r²SCAN on r²SCAN+rVV10 geometries run on (2×2)-O_hcp/Ru(0001) at θ_O = 0.25, intact adsorbed ZrCl4, coverage = 0.99/nm2 finished: Φ (with adsorbate) = 5.44 eV
r²SCAN on r²SCAN+rVV10 geometries run on Rh(111) (clean surface), intact adsorbed BH3, coverage = 1.01/nm2 finished: Φ (with adsorbate) = 4.97 eV
r²SCAN on r²SCAN+rVV10 geometries run on (2×2) phase of fcc-site O on Ir(111) at 1/4 ML coverage, intact adsorbed O2, coverage = 0.98/nm2 finished: Φ (with adsorbate) = 5.96 eV
r²SCAN on r²SCAN+rVV10 geometries run on clean CoSi₂(111) surface with Si–Co–Si trilayer termination, intact adsorbed Zr(NEtMe)4, coverage = 0.91/nm2 finished: Φ (with adsorbate) = 3.22 eV
r²SCAN on r²SCAN+rVV10 geometries run on bare RuAl(110) surface, intact adsorbed SiH3(NMe2), coverage = 1.00/nm2 (remark: at best metastable, as a reacted form is lower) finished: Φ (with adsorbate) = 3.87 eV
r²SCAN on r²SCAN+rVV10 geometries run on clean C54-TiSi₂(001), reacted NF3 (split into N (on Si and Ti), F (on Si) and 2 × F (on Ti)), coverage = 0.64/nm2 (remark: the thin slab distorts; the surface is metastable, as it has a lower form; other products may be lower) finished: Φ (with adsorbate) = 4.48 eV
r²SCAN on r²SCAN+rVV10 geometries run on Mo(110) (clean surface), reacted N2O (split into N2 (on Mo) and O (on Mo)), coverage = 0.89/nm2 (remark: other products may be lower) finished: Φ (with adsorbate) = 4.71 eV
r²SCAN on r²SCAN+rVV10 geometries run on bare NiAl(110) surface, intact adsorbed NH2, coverage = 1.08/nm2 finished: Φ (with adsorbate) = 4.36 eV
r²SCAN on r²SCAN+rVV10 geometries run on uncovered, distorted (100) face of TaN in its cubic phase, intact adsorbed PH3, coverage = 0.65/nm2 (remark: the thin slab distorts; the surface is metastable, as it has a lower form) finished: Φ (with adsorbate) = 2.92 eV
r²SCAN on r²SCAN+rVV10 geometries run on clean NiSi(010) slab (Miller indices referred to the Pnma cell with b shortest), reacted Cr(CO)6 (split into C5CrO5 (on Ni and Si) and CO (on Ni)), coverage = 0.89/nm2 (remark: the thin slab distorts; the surface is metastable, as it has a lower form; other products may be lower) finished: Φ (with adsorbate) = 5.13 eV
r²SCAN on r²SCAN+rVV10 geometries run on Cu(111) (clean surface), intact adsorbed TaCl5, coverage = 1.14/nm2 finished: Φ (with adsorbate) = 5.30 eV
r²SCAN on r²SCAN+rVV10 geometries run on W(110) (clean surface), adsorbed product of the step RuCp2 → Ru(C5H5)* + C5H5*, coverage = 0.88/nm2 (remark: the product may have lower forms) finished: Φ (with adsorbate) = 4.10 eV
r²SCAN on r²SCAN+rVV10 geometries run on Al(111) (clean surface), intact adsorbed NH3, coverage = 0.91/nm2 finished: Φ (with adsorbate) = 3.29 eV